Formula; Theory; Lowest formation energy of an AB + BA antisite defect pair [eV]
famatinite-type Cu3SbSe4; r2SCAN; 1.40